Simulation summary

## amorphous HfO2 with 6.7 OH per nm², reaction HfCl4 → HfCl3* + Cl* at a full inhibitor layer of methanethiol (bound by MeSH + OH* → CH3S* + H2O; 3.3 per nm²), less one molecule per cell,, 1.19 nm² cell, gas at 10 Pa
transition-state theory on rev-vdW-DF2//r2SCAN+rVV10 results
remark: not checked against measurements; one patch of a glass that a learned potential made; with estimated vibrations
log10 of the rate constant of the reaction from the adsorbed state in s⁻¹ (250 °C): 4.9

## clean (111) facet of Cu, reaction Ta(NtBu)(NMe2)3 → Ta(NtBu)(NMe2)2* + NMe2* (Ta(NtBu)(NMe2)3 = (tert-butylimido)tris(dimethylamido)tantalum), 1.48 nm² cell, gas at 10 Pa
transition-state theory on optB88-vdW//r2SCAN+rVV10 results
remark: r2SCAN+rVV10 missed its lab check on sticking probabilities
log10 of the rate constant of the reaction from the adsorbed state in s⁻¹ (250 °C): 7.3

## TiN(100) (clean surface), reaction Ru(tmm)(CO)3 → Ru(tmm)(CO)2* + CO* (Ru(tmm)(CO)3 = tricarbonyl(trimethylenemethane)ruthenium) at a full inhibitor layer of octylphosphonic acid (bound by OctPO3H2 → PC8H18O3* + ½ H2; 5.0 per nm²), 1.78 nm² cell, gas at 10 Pa
transition-state theory on optB88-vdW//r2SCAN+rVV10 results
remark: not checked against measurements; from a constrained structure, not a true saddle; with estimated vibrations
log10 of the rate constant of the reaction from the adsorbed state in s⁻¹ (250 °C): -40.7

## a-Al₂O₃ with an OH site density of 7.2 sites/nm², reaction MoF6 → MoF5* + F* at a full inhibitor layer of ethanol (bound by EtOH + OH* → C2H5O* + H2O; 5.4 per nm²), 1.11 nm² cell, gas at 10 Pa
transition-state theory on optB88-vdW//r2SCAN+rVV10 results
remark: not checked against measurements; one patch of a glass that a learned potential made; the slab has a lower form; with estimated vibrations
log10 of the rate constant of the reaction from the adsorbed state in s⁻¹ (400 °C): 6.7

## clean (0001) facet of Ru, reaction [C6H5O]* + Ru(tmm)(CO)3 → [C6H5O]Ru(tmm)(CO)2* + CO (Ru(tmm)(CO)3 = tricarbonyl(trimethylenemethane)ruthenium) at a full inhibitor layer of phenol (bound by phenol → C6H5O* + ½ H2; 2.5 per nm²), 1.57 nm² cell, gas at 10 Pa
transition-state theory on optB88-vdW//r2SCAN+rVV10 results
remark: not checked against measurements; with estimated vibrations
log10 of the rate constant of the reaction from the adsorbed state in s⁻¹ (250 °C): -3.3

## a-SiO₂ with an OH site density of 4.1 sites/nm², reaction O-[C5H10F3Si]* + HfCl4 → O-HfCl3* + [C5H10F3Si]Cl at a full inhibitor layer of (dimethylamino)dimethyl(3,3,3-trifluoropropyl)silane (bound by SiMe2(C2H4CF3)(NMe2) + H* → SiC5H10F3* + C2H7N; 2.1 per nm²), 1.45 nm² cell, gas at 10 Pa
transition-state theory on optB88-vdW//r2SCAN+rVV10 results
remark: not checked against measurements; one patch of a glass that a learned potential made; the slab has a lower form; with estimated vibrations
log10 of the rate constant of the reaction from the adsorbed state in s⁻¹ (250 °C): -7.5

## clean (110) facet of W, reaction Mo(NMe2)4 → Mo(NMe2)3* + NMe2* (Mo(NMe2)4 = tetrakis(dimethylamido)molybdenum) at a full inhibitor layer of butanethiol (bound by BuSH → C4H9S* + ½ H2; 6.1 per nm²), less one molecule per cell,, 1.48 nm² cell, gas at 10 Pa
transition-state theory on optB88-vdW//r2SCAN+rVV10 results
remark: not checked against measurements; from a constrained structure, not a true saddle; its electronic state is in doubt; the reference layer relaxed to a lower form; with estimated vibrations
log10 of the rate constant of the reaction from the adsorbed state in s⁻¹ (250 °C): -57.5

## hydroxylated hexagonal La₂O₃(0001) slab with a surface OH concentration of 10.0 nm⁻², reaction O-H* + HfCp(NMe2)3 → O-Hf(NMe2)3* + CpH (HfCp(NMe2)3 = (cyclopentadienyl)tris(dimethylamido)hafnium), 1.20 nm² cell, gas at 10 Pa
transition-state theory on rev-vdW-DF2//r2SCAN+rVV10 results
remark: this method missed its lab check on sticking probabilities; a lower path may exist; includes a rearrangement of the surface; other bonds change too; the slab has a lower form; the surface has many forms, and lower ones may exist; with estimated vibrations
log10 of the rate constant of the reaction from the adsorbed state in s⁻¹ (250 °C): 7.6